| Formula | Space group | Theory | Average volume per atom [Å³/atom] |
|---|---|---|---|
| AuYS2 | P3m1 | DFT (PBEsol) | 23.4 |